Calculated properties

According to rev-vdW-DF2, SiHI2 on diazabutadiene-precovered (0.7 iPr-dad nm⁻²) Si-terminated CoSi2(111) (1.49 nm² cell, iPr-dad: 1,4-diisopropyl-1,4-diazabutadiene) (remark: this method missed its lab check on clean surfaces) has a formation energy (against HI(g), SiH4(g) and H2(g)) of -2.97 eV.
According to LDA on r2SCAN+rVV10 geometries, a slab model of the monoclinic HfO2 (001) surface (P21/c, free-standing, 6 cation layers) (2×1 cell, bare, doped with 2 Al for Hf and 1 O vacancy per 53 Å² cell, dopants in the second cation layer) (remark: not checked against measurements) has a solution energy (taking up corundum and giving off monoclinic HfO2) of 0.871 eV per Al and a change on doping in the vacuum-level step (face near the dopants minus far face) of 0.54 eV.